Simulation summary

Fr2AuBr (R-3m); r2SCAN+rVV10; energy of formation -1.05 eV per atom
Ni5Cu2Ga (I4/mmm); DFT-r2SCAN; mean Bader charge (Ni) -0.10 e; mean Bader charge (Cu) 0.02 e; mean Bader charge (Ga) 0.45 e